an O vacancy in amorphous InGaZnO4 of low density (5.24 g/cm³), 168-atom sample no. 3 by HSE06 (relaxed in HSE06) + transition-state theory with r2SCAN prefactors (remark: a learned potential made the glass; not checked against measurements; corrected for the glass's own relaxation) -> log10 of the defect's diffusivity in cm²/s (at 100 °C, Fermi level at the conduction band minimum, with trapping at charge 0) -21.9, log10 of the defect's diffusivity in cm²/s (at 200 °C, Fermi level at the conduction band minimum, with trapping at charge 0) -17.3, log10 of the defect's diffusivity in cm²/s (at 300 °C, Fermi level at the conduction band minimum, with trapping at charge 0) -14.3, log10 of the defect's diffusivity in cm²/s (at 400 °C, Fermi level at the conduction band minimum, with trapping at charge 0) -12.2